At the LAK on r2SCAN geometries level, an O atom (bonded to 1 In and 2 Ga; to 2 Ga without the defect; 2.57 Å from the defect) at an O vacancy holding one H (charge -1; as H on metal; the missing O was bonded to 2 In and 1 Ga; nearest metals In at 1.4 Å, In at 1.8 Å, Ga at 2.3 Å, Zn at 3.4 Å and Zn at 3.4 Å) in amorphous mixed oxide of indium, gallium and zinc in the atomic proportions 1:3:2 (remark: such values missed their lab check; a learned potential made the glass; metals trap two of the electrons, and in HSE06 such forms are almost never as stable as charge +1) shows a C_Q(¹⁷O) of 4.10 MHz.
According to B2GP-PLYP-D3(BJ)//ωB97X-D3(BJ), the gas-phase reaction e + ZrH3Cl → ZrH2Cl + H⁺ + 2e (remark: not checked against measurements; a structure keeps a stray imaginary mode) has a thermodynamic energy threshold E_thr at 0 K of 16.54 eV.
According to r2SCAN+rVV10//rev-vdW-DF2, CH3CH2CH2(a) → CH3CH2CH(a) + H(a) on the Ru(0001) facet (remark: the same calculation in rev-vdW-DF2 missed its lab check) has an activation energy from the adsorbed reactant of 0.25 eV.
At the rev-vdW-DF2 level, a vacancy of Ga in free-standing monolayer GaTe (remark: a further charge may be stable) shows a favored charge state with the Fermi energy at the gap centre of -1 e.
At the LAK on r2SCAN geometries level, C-doped Ge (Fd-3m, 3.4×10²⁰ cm⁻³, 0.781 at.% substitutional C) (periodic charge-neutral doping, pristine r2SCAN lattice constants, SOC not included, using the L-valley conduction band edge) (remark: not checked against measurements) shows a valence-band shift ΔE_v relative to the undoped crystal, aligned at the host cores of -0.009 eV, a spectral weight retained by the valence band edge of 98 %, a C contribution to the valence band maximum of 0.5 %, a shift of the conduction band minimum on doping, referenced to the host atomic cores of -0.057 eV, a fraction of spectral weight preserved at the conduction band edge of 92 % and a C character of the CBM of 1.0 %.
According to HSE06 ΔSCF on r2SCAN geometries, an O atom (neighbours Ga at 1.78 Å (which has 4 O), Ga at 1.82 Å (4 O); 2.53 Å from the defect) at interstitial H (charge -1; as H on metal; nearest metals Ga at 1.6 Å, Ga at 2.2 Å, Ga at 2.5 Å, Ga at 2.6 Å and Ga at 3.2 Å) in amorphous Ga2O3 (remark: not checked against measurements; a learned potential made the glass; usually not the lowest form at this charge; includes a lasting rearrangement of the glass; without the cell's charged background, about 0.2 eV higher per unit of positive charge) has an O 1s core-level binding energy shift relative to the O average in the defect-free film of -0.99 eV.
At the RPBE//rev-vdW-DF2 level, the reaction 5 Ta(CH3)3Cl2(g) + 32 SiHCl3(g) → Ta5Si3(s) + 15 SiCl3CH3(g) + 14 SiCl4(g) + 27/2 H2(g) + 5 HCl(g) (remark: this method missed its lab check, putting depositions too far uphill) shows a ΔE_rxn (electronic) of -9.56 eV, a Gibbs free energy of reaction at 200 °C and 1 bar partial pressure of each gas of -12.84 eV, a Gibbs free energy of reaction at 300 °C and 1 bar partial pressure of each gas of -13.47 eV and a Gibbs free energy of reaction at 400 °C and 1 bar partial pressure of each gas of -14.10 eV.
According to LAK + Boltzmann transport with a constant relaxation time, orthorhombic Sn2 Ta1 [Fddd] (structure optimized with r2SCAN, axes chosen so that c > b > a) (remark: the same calculation in r2SCAN missed its lab check on Hall coefficients for a constant mean free path) has a low-field Hall coefficient R_0 for H ∥ a at T = 295 K of -5.69 ×10⁻¹⁰ m³/C, an ordinary low-field Hall coefficient R_H for B ∥ b at 295 K (negative for electrons) of -4.47 ×10⁻¹⁰ m³/C, an initial slope dρ_H/dB of the ordinary Hall resistivity at 295 K for B ∥ c (negative if electron-like) of 1.57 ×10⁻¹⁰ m³/C and an ordinary Hall coefficient R_0 in the weak-field limit at 295 K, averaged over directions (negative for electron-like carriers) of -2.86 ×10⁻¹⁰ m³/C.